DFT results

tetragonal As2 Ga4 P1 Sb1 (I-42m, no. 121); PET-OMat-S (machine-learned potential); wavenumber of the lowest-lying optical phonon at the Brillouin zone centre (negative if imaginary): 73.30 1/cm; directionally averaged lattice thermal conductivity κ_L at 300 K: 19.61 W m-1 K-1; κ_L (⊥ c, 300 K): 20.24 W m-1 K-1; lattice contribution to the c-axis thermal conductivity at 300 K: 18.35 W m-1 K-1; average κ_L at 300 K (isotopically pure): 20.00 W m-1 K-1
rhombohedral ordered Mg2Si0.5Ge0.5 (R-3m, no. 166); r2SCAN meta-GGA; heat of formation: -0.28 eV per atom
orthorhombic Ag3 Ca2 (Immm, no. 71), using the Ca2Pd3 cell parameters; DFT (PBEsol); DOS within ~0.2 eV of E_F: 0.524 states/eV per atom; direction-averaged Drude plasma frequency: 4.620 eV; product of resistivity and electron mean free path, averaged over directions: 14.06 10⁻¹⁶ Ω m²
trigonal Cd1 Cl6 Na1 Sc1 (P3, no. 143); r2SCAN meta-GGA; wavenumber of the lowest-lying optical phonon at the Brillouin zone centre (negative if imaginary): 28.99 1/cm
tetragonal Al1 Mo1 Ni6 (P4/mmm, no. 123); rev-vdW-DF2; DOS within ~0.2 eV of E_F: 0.814 states/eV per atom
Na2HgSiS2Se2 (Fmm2); PET-MAD-S 1.6+D3(BJ) (machine-learned potential); wavenumber of the lowest-lying optical phonon at the Brillouin zone centre (negative if imaginary): 26.30 1/cm
tetragonal I3 Li2 Tl1 (P-4m2, no. 115); DFT-LDA; B_0: 21 GPa
hexagonal Ba1 Cd1 Cu1 (P-6m2, no. 187); PET-OMat-S (machine-learned potential); wavenumber of the lowest-lying optical phonon at the Brillouin zone centre (negative if imaginary): 70.26 1/cm
monoclinic C1 Mn2 Si2 Y2 (C2/m, no. 12), external pressure of 1.5 GPa; r2SCAN meta-GGA; volume: 15.8 Å^3/atom
triclinic Be1 Cl5 Cs1 Mg1 (P1, no. 1); DFT-LDA (remark: doubtful: it includes the strain energy of another functional's geometry); heat of formation: -1.90 eV per atom
HgCdSSe (P63mc), on the lattice of HgZnSSe; r2SCAN meta-GGA (remark: without LO-TO splitting); top zone-centre optical mode: 325 1/cm
cubic Ir1 Nb1 Pb1 (F-43m, no. 216); SCAN (remark: doubtful: it includes the strain energy of another functional's geometry); heat of formation: -0.39 eV per atom
orthorhombic Nb1 Ni2 (Immm, no. 71), ε_biax = +2.4% in the (001) plane; r2SCAN meta-GGA; DOS within ~0.2 eV of E_F: 0.692 states/eV per atom; average Fermi velocity: 3.675 10⁵ m/s; elastic strain energy: 15.61 meV/atom; half-trace of the in-plane stress tensor (compression negative): 7.925 GPa
tetragonal Ru2Si3 (ruthenium sesquisilicide) (I4/mmm, no. 139); DFT-LDA; DOS within ~0.2 eV of E_F: 0.889 states/eV per atom; largest atomic spin magnetic moment: 0.000 Bohr magnetons
Pb4SnSe3Te2 (R3m); GW (G₀W₀@r²SCAN); calculated direct band gap: 0.684 eV
CsCl-type RhIn (Pm-3m, no. 221), ε_biax = -1% in the (001) plane; WC; calculated VBM–CBM gap: 0.00 eV